1. amorphous Si3N4 with 4.3 NH2 and 4.3 NH per nm², MoCl5 adsorbed on a full inhibitor layer of CF3COOH (bound by CF3COOH + NH2* → C2O2F3* + NH3; 3.4 per nm²), less one molecule per cell,, 1.16 nm² cell: HSE06-D3(BJ)//r2SCAN+rVV10 (remark: not checked against measurements; one patch of a glass that a learned potential made; the slab has a lower form) energy of molecular adsorption, with negative values meaning bound -1.14 eV
2. methylated amorphous SiO2 (a model of SiOCH), with 2.8 Si-CH3 and 1.4 OH per nm², butylphosphonic acid adsorbed, 1.45 nm² cell: ωB97M-V//r2SCAN+rVV10 (remark: not checked against measurements; one patch of a glass that a learned potential made; the slab may have a lower form) energy of molecular adsorption, with negative values meaning bound -1.29 eV
3. bare W(110), bis(cyclopentadienyl)dimethylhafnium adsorbed on a full inhibitor layer of (dimethylamino)trimethylsilane (bound by SiMe3(NMe2) → SiC5H14N* + ½ H2; 2.0 per nm²), less one molecule per cell,, 1.48 nm² cell: optB88-vdW//r2SCAN+rVV10 (remark: not checked against measurements) energy of molecular adsorption, with negative values meaning bound -1.55 eV
4. bare TiN(100), MoO2Cl2 adsorbed on a full inhibitor layer of benzenethiol (bound by PhSH → C6H5S* + ½ H2; 2.8 per nm²), 1.78 nm² cell: rev-vdW-DF2//r2SCAN+rVV10 (remark: not checked against measurements) energy of molecular adsorption, with negative values meaning bound -1.07 eV
5. clean ruthenium (10-10) surface, (dimethylamino)trimethylsilane adsorbed, in-plane cell area 0.92 nm²: r2SCAN+rVV10 (remark: r2SCAN+rVV10's magnetism here may be an artefact) energy of molecular adsorption, with negative values meaning bound -1.87 eV
6. amorphous Al$_2$O$_3$ with 7.2 OH/nm², methoxo(methyl)bis(methylcyclopentadienyl)hafnium adsorbed, in-plane cell area 2.22 nm²: HSE06-D3(BJ)//r2SCAN+rVV10 (remark: not checked against measurements; includes a rearrangement of the surface; one patch of a glass that a learned potential made; the slab has a lower form) energy of molecular adsorption, with negative values meaning bound -1.51 eV
7. amorphous HfO2 with 6.7 OH per nm², bis(ethylcyclopentadienyl)ruthenium adsorbed on a full inhibitor layer of 3-hexyne (bound by hexyne + H* → C6H11*; 2.5 per nm²), 1.19 nm² cell: ωB97M-V//r2SCAN+rVV10 (remark: not checked against measurements; one patch of a glass that a learned potential made) energy of molecular adsorption, with negative values meaning bound -0.89 eV